Relaxed structures from a DFT study of one Nb atom on free-standing monolayer 1T-TiS2 with one S vacancy in the upper face

They can include metastable forms and reference structures, such as a clean host or a free molecule. Learned potentials proposed many of the starting structures, and made any amorphous part.

A slab (NbS31Ti16, net moment 3 μB), relaxed in r2SCAN+rVV10:
48
Lattice="13.645 0 0 -6.8225 11.8169 0 0 0 17" pbc="T T F"
S 3.447 1.93 6.642
S 6.901 1.881 6.633
S 8.583 4.699 6.551
S 5.132 4.847 6.639
S -1.52 10.834 6.551
S 10.295 1.889 6.738
S -1.674 4.847 6.716
S 1.722 4.872 6.689
S -3.428 7.846 6.74
S 0.047 7.827 6.716
S 1.77 10.757 6.738
S 5.051 10.83 6.696
S -0.011 1.893 6.76
S 3.437 7.865 6.76
S 6.888 7.915 6.814
S -5.151 10.695 6.81
Ti 8.531 6.515 7.837
Ti -3.118 9.97 7.837
Ti 1.815 0.961 8.002
Ti 5.155 6.738 7.996
Ti 8.582 0.912 8.124
Ti 5.235 0.992 8.09
Ti 6.84 3.768 8.09
Ti 10.313 3.784 8.142
Ti 0.042 3.877 8.09
Ti 3.423 3.886 8.108
Ti -1.693 6.845 8.096
Ti 1.745 6.825 8.089
Ti 0.139 9.794 8.143
Ti 6.562 9.96 8.128
Ti 11.923 0.902 8.28
Ti 3.44 9.843 8.279
S 6.911 5.848 9.424
S 10.171 5.883 9.438
S -1.75 8.867 9.438
S -3.35 11.706 9.425
S 1.761 2.9 9.499
S 5.131 2.904 9.511
S 8.533 2.922 9.529
S 3.453 5.825 9.496
S 0.016 5.858 9.509
S -0.005 11.766 9.528
S 0.208 0.009 9.639
S -1.672 2.923 9.604
S 5.179 8.618 9.637
S 1.714 8.787 9.603
S 10.091 0.041 9.698
Nb 5.145 10.775 10.45

A slab (NbS31Ti16, net moment 3 μB), relaxed in r2SCAN+rVV10:
48
Lattice="13.645 0 0 -6.8225 11.8169 0 0 0 17" pbc="T T F"
S 5.049 10.794 6.736
S 0.062 1.98 6.938
S -5.079 10.884 6.939
S 10.115 2.033 6.955
S 3.572 2.065 6.953
S 6.817 7.746 6.955
S 3.395 7.85 7.02
S 1.669 10.834 7.017
S 6.838 2.013 7.087
S -1.712 4.926 7.086
S 1.754 4.946 7.064
S 5.158 4.921 7.09
S 8.553 4.939 7.122
S -3.412 7.876 7.086
S -0.011 7.874 7.069
S -1.664 10.867 7.065
Ti 11.904 0.967 8.075
Ti 6.79 9.827 8.077
Ti 1.96 1.135 8.166
Ti 8.598 0.973 8.45
Ti 0.001 3.942 8.417
Ti 1.72 6.927 8.444
Ti -3.412 9.844 8.419
Ti 0.036 9.848 8.445
Ti 3.441 9.869 8.359
Ti 5.246 0.968 8.51
Ti 6.827 3.938 8.548
Ti 10.222 3.929 8.523
Ti 3.464 4.062 8.512
Ti -1.696 6.901 8.51
Ti 8.508 6.883 8.522
Ti 5.138 6.962 8.452
S 3.34 0.068 9.773
S 10.327 0.054 9.804
S 12.053 2.749 9.779
S 1.724 2.863 9.775
S 5.209 8.927 9.804
S 8.407 9.066 9.779
S 8.576 2.942 9.919
S 5.147 2.976 9.918
S -3.409 5.911 9.911
S 0.015 5.883 9.862
S 3.412 5.947 9.902
S 6.836 5.963 9.919
S -1.723 8.891 9.862
S 1.776 8.907 9.854
S 0.029 11.802 9.901
Nb 5.714 11.187 10.264

A slab (NbS31Ti16, net moment 3 μB), relaxed in r2SCAN+rVV10:
48
Lattice="13.645 0 0 -6.8225 11.8169 0 0 0 17" pbc="T T F"
Nb 0.004 -0.001 6.646
S 3.494 2.019 7.329
S 10.145 2.02 7.323
S -0.001 2.218 7.259
S 6.82 7.779 7.326
S -4.898 10.706 7.254
S 4.902 10.709 7.256
S 6.821 1.97 7.487
S 5.117 4.922 7.491
S 8.527 4.924 7.487
S -1.723 4.979 7.499
S 1.719 4.98 7.505
S -3.37 7.831 7.495
S 3.37 7.834 7.501
S -0.002 7.88 7.534
S -1.646 10.821 7.496
S 1.647 10.822 7.496
Ti 11.809 1.055 8.539
Ti 1.837 1.053 8.553
Ti 6.826 9.696 8.551
Ti 5.152 0.959 8.908
Ti 8.489 0.968 8.903
Ti 6.822 3.937 8.924
Ti -0.011 3.991 8.905
Ti 3.409 3.978 8.911
Ti 10.232 3.981 8.903
Ti -1.708 6.905 8.939
Ti 1.699 6.904 8.93
Ti 5.082 6.873 8.909
Ti 8.566 6.872 8.907
Ti -3.379 9.828 8.897
Ti -0.005 9.844 8.938
Ti 3.371 9.839 8.894
S 3.295 0.049 10.184
S 10.348 0.053 10.178
S 1.689 2.828 10.177
S 11.95 2.826 10.177
S 5.217 8.939 10.176
S 8.426 8.94 10.181
S 6.816 0.025 10.34
S 5.1 2.948 10.297
S 8.538 2.948 10.299
S 3.424 5.903 10.338
S 6.819 5.926 10.296
S 10.209 5.902 10.34
S 1.733 8.883 10.348
S -0.002 5.879 10.351
S -1.737 8.881 10.354

A slab (NbS31Ti16, net moment 3 μB), relaxed in r2SCAN+rVV10:
48
Lattice="13.645 0 0 -6.8225 11.8169 0 0 0 17" pbc="T T F"
Nb 11.884 1.017 6.465
S 3.546 2.048 7.546
S 6.821 7.722 7.546
S 10.062 2.068 7.589
S -3.41 7.859 7.633
S 0.001 7.877 7.636
S -1.689 10.84 7.633
S 0.02 1.933 7.715
S 6.821 1.981 7.66
S -1.699 4.913 7.673
S 1.699 4.937 7.682
S 5.142 4.909 7.661
S 8.517 4.919 7.659
S 3.397 7.877 7.683
S 1.719 10.832 7.673
S 5.159 10.834 7.717
S -5.171 10.864 7.696
Ti 2.033 1.115 8.879
Ti 6.874 9.498 8.88
Ti -1.715 6.946 9.031
Ti -0.051 9.829 9.03
Ti -3.426 9.856 9.026
Ti 8.438 0.939 9.142
Ti 5.233 0.993 9.09
Ti 11.668 1.142 9.055
Ti 6.832 3.934 9.134
Ti -0.007 4.038 9.145
Ti 3.465 4.018 9.101
Ti 10.228 4.041 9.141
Ti 5.075 6.807 9.102
Ti 8.58 6.788 9.09
Ti 1.708 6.891 9.055
Ti 3.323 9.803 9.146
S 3.379 0.014 10.425
S 1.692 2.865 10.411
S 5.187 8.919 10.412
S 8.5 8.883 10.425
S -1.708 2.974 10.516
S 5.12 2.954 10.509
S 8.529 2.954 10.497
S -0.013 5.938 10.501
S 3.377 5.928 10.535
S 6.824 5.906 10.509
S -3.389 5.964 10.534
S -1.726 8.875 10.463
S 1.674 8.859 10.501
S -0.037 11.77 10.534
S 3.394 11.809 10.516

A slab (NbS31Ti16, net moment 3 μB), relaxed in r2SCAN+rVV10:
48
Lattice="13.645 0 0 -6.8225 11.8169 0 0 0 17" pbc="T T F"
Nb 5.105 8.8 6.57
S 6.986 7.655 7.3
S 3.534 2.047 7.425
S 10.111 2.058 7.448
S 3.233 7.787 7.449
S 5.153 10.967 7.423
S 6.83 2 7.533
S 5.114 4.901 7.499
S 1.674 10.811 7.511
S -1.714 4.933 7.602
S 1.677 4.909 7.579
S 8.554 4.884 7.556
S -3.377 7.877 7.565
S -0.023 7.859 7.582
S -1.696 10.809 7.557
S -5.173 10.869 7.595
S 0 1.903 7.665
Ti 2.004 1.14 8.742
Ti 6.762 9.554 8.664
Ti 11.639 1.169 8.78
Ti 5.117 6.933 8.803
Ti 3.469 9.82 8.836
Ti 5.225 0.962 8.952
Ti 8.441 0.953 8.957
Ti 0.025 3.928 8.98
Ti 6.832 3.948 9.018
Ti 10.179 4.049 9.026
Ti 3.465 4.055 8.998
Ti -1.715 6.913 8.98
Ti 1.667 6.887 9.043
Ti 8.512 6.889 8.985
Ti 0.021 9.816 8.983
Ti -3.412 9.851 8.966
S 3.365 0.036 10.315
S 1.745 2.896 10.328
S 11.899 2.887 10.343
S 6.789 5.929 10.335
S 5.165 8.885 10.287
S 8.444 8.871 10.286
S 3.468 11.814 10.281
S 8.503 2.945 10.384
S 5.122 2.958 10.364
S -0.004 5.889 10.419
S 3.448 5.942 10.364
S 10.216 5.927 10.43
S -1.731 8.87 10.39
S 1.741 8.884 10.358
S 0.007 11.782 10.408

A slab (NbS31Ti16, net moment 1 μB), relaxed in r2SCAN+rVV10:
48
Lattice="13.645 0 0 -6.8225 11.8169 0 0 0 17" pbc="T T F"
Nb -6.82 11.815 6.647
S 3.495 2.019 7.327
S 10.146 2.02 7.325
S -0.002 2.217 7.26
S 6.821 7.78 7.327
S -4.897 10.706 7.253
S 4.901 10.71 7.26
S 6.822 1.971 7.488
S 5.117 4.923 7.492
S 8.527 4.923 7.488
S -1.723 4.978 7.5
S 1.72 4.981 7.505
S -3.371 7.829 7.494
S 3.369 7.837 7.505
S -0.003 7.88 7.535
S -1.643 10.821 7.494
S 1.649 10.82 7.5
Ti 11.812 1.058 8.541
Ti 1.841 1.052 8.552
Ti 6.833 9.697 8.552
Ti 5.155 0.962 8.908
Ti 8.491 0.967 8.905
Ti 6.822 3.939 8.926
Ti -0.013 3.989 8.904
Ti 3.409 3.978 8.911
Ti 10.231 3.981 8.905
Ti -1.709 6.907 8.938
Ti 1.695 6.899 8.934
Ti 5.082 6.875 8.911
Ti 8.567 6.872 8.907
Ti -3.385 9.832 8.892
Ti -0.014 9.843 8.939
Ti 3.361 9.833 8.904
S 3.296 0.049 10.184
S 10.349 0.054 10.18
S 1.689 2.826 10.176
S 11.95 2.828 10.18
S 5.219 8.941 10.176
S 8.428 8.937 10.184
S 6.815 0.025 10.341
S 5.1 2.948 10.298
S 8.538 2.948 10.301
S 3.423 5.902 10.339
S 6.819 5.927 10.298
S 10.208 5.903 10.341
S -0.004 5.878 10.352
S -1.739 8.882 10.353
S 1.73 8.881 10.352

A slab (NbS31Ti16, net moment 1 μB), relaxed in r2SCAN+rVV10:
48
Lattice="13.645 0 0 -6.8225 11.8169 0 0 0 17" pbc="T T F"
S 0.323 2.122 6.698
S 9.866 2.076 6.882
S 3.649 2.116 6.995
S 6.786 7.715 7.141
S -3.421 7.795 7.145
S -5.146 10.828 7.061
S -1.676 10.821 7.122
S 6.764 2.025 7.209
S -1.72 4.831 7.156
S 8.445 4.92 7.187
S 1.815 4.99 7.151
S 0.002 7.84 7.177
S 1.706 10.811 7.206
S 5.166 4.987 7.279
S 3.422 7.881 7.298
S 5.112 10.981 7.429
Ti 11.948 1.51 7.564
Ti 2.023 1.149 8.124
Ti 6.926 9.612 8.341
Ti 0.159 4.005 8.432
Ti 10.079 3.955 8.523
Ti -3.42 9.827 8.475
Ti 5.204 0.969 8.603
Ti 8.437 0.969 8.553
Ti -1.732 6.813 8.557
Ti 8.572 6.819 8.646
Ti 1.704 6.958 8.635
Ti -0.105 9.78 8.563
Ti 6.782 3.966 8.741
Ti 3.491 4.066 8.66
Ti 5.126 6.938 8.743
Ti 3.248 9.833 8.701
S 12.083 2.413 9.682
S 3.283 0.04 9.808
S 1.704 2.804 9.799
Nb 5.176 11.694 9.761
S -5.125 8.943 9.926
S 8.582 2.922 10.016
S -3.364 5.839 10.01
S -0.026 5.78 9.953
S -1.77 8.83 9.954
S -0.097 11.765 10.01
S 5.101 2.941 10.068
S 3.383 5.93 10.102
S 6.844 5.937 10.119
S 1.582 8.808 10.093
S 5.252 9.127 10.063
S 2.953 11.662 10.302

A slab (NbS31Ti16, net moment 1 μB), relaxed in r2SCAN+rVV10:
48
Lattice="13.645 0 0 -6.8225 11.8169 0 0 0 17" pbc="T T F"
S 4.753 10.62 6.485
S 9.963 2.266 7.203
S 6.946 7.519 7.228
S 3.384 7.689 7.208
S 1.524 10.907 7.207
S 6.697 2.014 7.415
S 5.09 4.804 7.416
S 8.464 4.895 7.437
S -0.054 7.849 7.412
S 3.461 1.999 7.493
S 1.644 4.837 7.521
S -1.815 10.821 7.528
S -1.686 4.924 7.568
S -3.399 7.898 7.576
S -0.086 1.716 7.789
S -5.38 10.869 7.814
Ti 3.208 9.736 8.332
Nb 5.789 11.221 8.31
Ti 8.392 1.058 8.669
Ti 11.483 1.799 8.749
Ti 5.108 6.744 8.676
Ti 1.704 6.92 8.765
Ti 7.292 9.046 8.801
Ti 0.019 9.841 8.772
Ti 6.793 3.925 8.942
Ti -1.678 6.91 8.926
Ti 5.194 0.963 8.979
Ti 2.023 1.164 8.959
Ti 3.427 4.019 8.978
Ti 10.095 4.174 8.952
Ti 8.663 6.661 8.961
Ti -0.001 4.127 9.09
Ti -3.252 9.754 9.104
S 5.239 9.171 9.781
S 3.737 11.792 9.762
S 1.843 8.944 10.084
S 3.445 6.039 10.246
S 0.131 11.786 10.246
S 8.503 2.893 10.258
S 6.752 5.926 10.263
S 3.417 0.006 10.409
S 1.708 2.957 10.4
S 5.128 2.966 10.363
S 0.086 6.024 10.378
S -1.558 8.878 10.381
S -1.776 3.182 10.487
S -3.32 5.956 10.458
S -4.939 8.682 10.515

A slab (NbS31Ti16, net moment 1 μB), relaxed in r2SCAN+rVV10:
48
Lattice="13.645 0 0 -6.8225 11.8169 0 0 0 17" pbc="T T F"
S -0.009 2.396 6.475
S 9.872 2.029 7.241
S 3.812 2.065 7.176
S -1.855 5.039 7.209
S 1.859 5.049 7.196
S 6.832 2.038 7.429
S 5.218 5.009 7.402
S 8.44 5.002 7.404
S -0.006 7.94 7.408
S 6.817 7.817 7.472
S -3.457 7.976 7.516
S 3.453 7.982 7.518
S -1.727 10.816 7.563
S 1.704 10.81 7.572
S -5.306 11.029 7.762
S 5.263 11.052 7.819
Nb -0.004 1.195 8.298
Ti 0.008 4.173 8.329
Ti 2.642 0.965 8.708
Ti 3.542 4.013 8.655
Ti 10.106 4.027 8.675
Ti 11.01 0.987 8.835
Ti -1.687 6.881 8.767
Ti 1.686 6.884 8.76
Ti 5.385 0.991 8.945
Ti 6.825 3.969 8.93
Ti 6.813 9.481 8.937
Ti -0.007 9.816 8.924
Ti 8.254 0.98 8.958
Ti 5.057 6.837 8.965
Ti 8.582 6.838 8.964
Ti -3.26 9.753 9.088
Ti 3.244 9.759 9.095
S 1.531 2.675 9.737
S -1.486 2.704 9.787
S 0.004 5.752 10.08
S 5.074 3.01 10.248
S -3.322 5.816 10.242
S 3.318 5.809 10.23
S 8.575 3.005 10.259
S 6.821 5.894 10.35
S -1.661 8.732 10.374
S 1.637 8.729 10.375
S 5.115 8.851 10.393
S 8.516 8.864 10.388
S -0.016 11.712 10.455
S 3.146 11.741 10.525
S -3.196 11.77 10.468

A slab (NbS31Ti16, net moment 1 μB), relaxed in r2SCAN+rVV10:
48
Lattice="13.645 0 0 -6.8225 11.8169 0 0 0 17" pbc="T T F"
S -0.064 1.023 5.54
Nb -0.019 0.275 7.555
S 5.002 10.688 8.205
S 9.972 2.102 8.281
S 6.786 7.744 8.341
S 8.358 5.029 8.376
S 6.706 2.045 8.491
S 3.459 2.09 8.538
S 5.075 4.966 8.512
S 3.345 7.847 8.489
S -3.383 7.901 8.518
S -5.068 10.924 8.547
S -1.727 10.877 8.544
S 1.599 10.861 8.473
S 1.77 5.018 8.551
S -0.02 7.903 8.567
S -1.654 4.812 8.712
S -0.248 1.914 9.278
Ti 11.369 0.81 9.433
Ti 9.904 4.145 9.705
Ti 6.812 9.53 9.659
Ti 3.326 9.859 9.83
Ti 8.328 1.063 9.892
Ti -1.766 6.938 9.948
Ti 8.477 6.925 9.926
Ti -0.03 9.893 9.909
Ti 5.186 1.018 10.007
Ti 2.019 1.19 9.97
Ti 6.698 3.997 9.975
Ti 0.273 4.256 9.984
Ti 5.056 6.86 9.958
Ti 1.744 7.064 10.005
Ti -3.335 9.823 9.986
Ti 3.532 4.062 10.088
S 10.242 0.065 11.229
S 5.152 9.009 11.199
S 8.571 3.015 11.279
S 10.181 5.877 11.3
S 8.433 8.958 11.252
S 3.376 0.032 11.405
S 6.819 0.004 11.395
S 1.709 3.019 11.445
S 0.016 5.987 11.437
S 3.41 6.034 11.444
S 6.795 5.971 11.361
S -1.712 8.869 11.388
S 1.707 8.974 11.369
S 5.146 2.973 11.46

A slab (NbS31Ti16, net moment 1 μB), relaxed in r2SCAN+rVV10:
48
Lattice="13.645 0 0 -6.8225 11.8169 0 0 0 17" pbc="T T F"
S 3.637 2.109 6.977
S 10.003 2.111 6.965
S 6.821 7.749 6.985
S -5.081 10.808 6.986
S 5.083 10.804 6.977
S 6.822 2.025 7.126
S 5.147 4.957 7.128
S 8.492 4.96 7.121
S -3.388 7.843 7.104
S 3.389 7.842 7.105
S -0.001 7.878 7.147
S -1.659 10.854 7.13
S 1.661 10.851 7.127
S -1.681 4.926 7.168
S 1.681 4.925 7.174
S -0.002 1.841 7.494
Ti 2.099 0.966 8.181
Ti 11.54 0.962 8.161
Ti 6.823 9.62 8.192
Ti 3.439 3.977 8.522
Ti 10.207 3.985 8.509
Ti -1.688 6.908 8.535
Ti 1.675 6.9 8.531
Ti -3.362 9.806 8.46
Ti 3.354 9.803 8.454
Ti 5.234 1.032 8.579
Ti 8.409 1.037 8.573
Ti 6.824 3.977 8.603
Ti 5.064 6.846 8.564
Ti 8.578 6.845 8.563
Ti -0.002 9.881 8.561
Ti -0.006 4.005 8.66
S 5.207 8.957 9.802
S 8.434 8.957 9.805
Nb -0.013 1.399 9.944
S 1.829 2.878 9.944
S 11.804 2.891 9.939
S -1.743 8.881 9.942
S 1.741 8.884 9.939
S -3.517 11.81 9.891
S 3.525 11.814 9.884
S 5.128 2.976 9.978
S 8.511 2.974 9.974
S -3.422 5.936 9.969
S -0.002 5.942 10.035
S 3.416 5.938 9.969
S 6.82 5.95 9.973
S 0 11.79 10.019

A slab (S31Ti16), relaxed in r2SCAN+rVV10:
47
Lattice="13.645 0 0 -6.8225 11.8169 0 0 0 17" pbc="T T F"
S 3.55 2.044 7.004
S 10.087 2.045 7
S 6.819 7.709 7.006
S -0.004 1.935 7.124
S -1.717 4.947 7.127
S 1.711 4.944 7.131
S 5.137 4.9 7.137
S 8.497 4.901 7.132
S -3.406 7.862 7.132
S -0.003 7.876 7.126
S 3.403 7.863 7.129
S -1.7 10.841 7.138
S 1.693 10.84 7.134
S 6.817 1.969 7.155
S -5.178 10.86 7.166
S 5.176 10.862 7.167
Ti 1.951 1.16 8.268
Ti 11.684 1.166 8.266
Ti 6.822 9.514 8.303
Ti -0.008 3.95 8.513
Ti 1.696 6.907 8.545
Ti -3.441 9.842 8.508
Ti -0.006 9.808 8.512
Ti 3.435 9.852 8.5
Ti 5.181 0.967 8.588
Ti 8.455 0.971 8.579
Ti 6.823 3.939 8.622
Ti 3.439 4.022 8.564
Ti 10.197 4.025 8.561
Ti 5.069 6.815 8.562
Ti 8.572 6.808 8.564
Ti -1.708 6.901 8.555
S 3.335 0.056 9.865
S 10.299 0.057 9.862
S 1.695 2.874 9.873
S 11.943 2.874 9.875
S -0.002 5.889 9.946
S -1.723 8.886 9.942
S 1.716 8.883 9.936
S 5.173 8.896 9.884
S 8.464 8.897 9.89
S 5.102 2.953 9.976
S 8.534 2.951 9.977
S -3.385 5.93 10
S 3.38 5.926 9.996
S 6.817 5.908 9.981
S -0.003 11.806 9.986
